First-principles data

Within HSE06@PBE, the (11-20) surface of YAlO3 (R-3c) (10.6 Å film) is found to have an IP of 7.74 eV.
the (11-20) MgSnAs₂ surface (#160) (t_film = 8.7 Å) was studied in RPBE, where its IP equals 4.90 eV.
A 2D sheet of In₂BrI (#38) (number of layers: 3) was studied in HSE06@PBE (remark: doubtful), where its IP equals 4.90 eV.
Within PBE+D4, a (110) film of GaN (about 11 Å thick, with Al for the outermost Ga) is found to have an IP of 5.42 eV.